DFT (LDA) predicts that vacancy-compensated Sr-doped Pca2₁ ZrO₂, Sr on 3.12% of cation sites and vacancies on 1.56% of O sites (ε_biax = -2%, (111) film, one Zr₃₁SrO₆₃ SQS, monodomain, axes: 1 long, 3 along P (P = 0 in fluorite)) (remark: not checked against measurements) has an elastic constant C44 of 86 GPa, an elastic constant C55 of 92 GPa and an elastic constant C66 of 122 GPa. r²SCAN+rVV10 predicts that vacancy-compensated Pb-doped Pca2₁ HfO₂, Pb on 9.38% of cation sites and vacancies on 4.69% of O sites (zero stress, single Hf₂₉Pb₃O₆₁ SQS, single domain, axis 1 ∥ long axis, axis 3 ∥ P (fluorite reference)) (remark: not checked against measurements) has an elastic constant C44 of 83 GPa, an elastic constant C55 of 76 GPa and an elastic constant C66 of 97 GPa. DFT (LDA) gives vacancy-compensated Mg-doped Pca2₁ Hf₀.₅Zr₀.₅O₂, Mg on 6.25% of cation sites and vacancies on 3.12% of O sites (ε_biax = 0%, (001) film, one Hf₁₅Zr₁₅Mg₂O₆₂ SQS, monodomain, axes: 1 long, 3 along P (P = 0 in fluorite)) (remark: not checked against measurements) an elastic constant C44 of 70 GPa, an elastic constant C55 of 78 GPa and an elastic constant C66 of 103 GPa. DFT (r2SCAN) gives vacancy-compensated Sr-doped Pca2₁ HfO₂, Sr on 6.25% of cation sites and vacancies on 3.12% of O sites (ε_biax = +2%, (111) film, one Hf₃₀Sr₂O₆₂ SQS, monodomain, axes: 1 long, 3 along P (P = 0 in fluorite)) (remark: not checked against measurements; the polar phase is strongly distorted) an elastic constant C44 of 71 GPa, an elastic constant C55 of 45 GPa and an elastic constant C66 of 48 GPa.